Computed values

Within r2SCAN, polar Pca2₁ HfO2 containing La on 18.8% of cation sites together with compensating O-site vacancies on 4.69% of O sites (fully relaxed (zero stress), one Hf26La6O61 SQS realization, single ferroelectric domain, Voigt axes 1 ∥ long lattice vector and 3 ∥ P counted from fluorite) (remark: not checked against measurements; the polar phase is strongly distorted) is found to have a piezoelectric tensor element e33 of -0.89 C/m², a piezoelectric tensor element e31 of -1.12 C/m², a piezoelectric tensor element e32 of -0.77 C/m², a piezoelectric tensor element e15 of 0.05 C/m² and a piezoelectric tensor element e24 of 0.38 C/m².
Within PBEsol, wurtzite AlN alloyed with Ca and Zr at 16.7% and 16.7% of the cation sites, respectively (film orientation (0001), +3% biaxial strain, single quasi-random Al32Ca8Zr8N48 supercell, mono-domain) (remark: not checked against measurements) is found to have a piezoelectric tensor element e33 of 2.80 C/m², a piezoelectric tensor element e31 of -0.50 C/m², a piezoelectric tensor element e15 of -0.14 C/m² and a thin-film piezoelectric stress constant e31,f (clamped) of -2.50 C/m².
Within LDA, polar Pca2₁ Hf0.5Zr0.5O2 containing Ca on 3.12% of cation sites together with compensating O-site vacancies on 1.56% of O sites (coherently strained (001) film, -1% biaxial, disorder represented by one Zr16Hf15CaO63 quasirandom cell, single ferroelectric domain, 1-axis long, 3-axis parallel to the fluorite-referenced polarization) (remark: not checked against measurements) is found to have a piezoelectric tensor element e33 of -1.23 C/m², a piezoelectric tensor element e31 of -0.51 C/m², a piezoelectric tensor element e32 of -1.56 C/m², a piezoelectric tensor element e15 of -0.01 C/m² and a piezoelectric tensor element e24 of 0.79 C/m².
Within LDA, wurtzite ZnO ((0001) film at -3% biaxial strain, single domain) (remark: not checked against measurements) is found to have a piezoelectric tensor element e33 of 1.02 C/m², a piezoelectric tensor element e31 of -0.89 C/m², a piezoelectric tensor element e15 of -0.66 C/m² and a thin-film piezoelectric stress constant e31,f (clamped) of -1.36 C/m².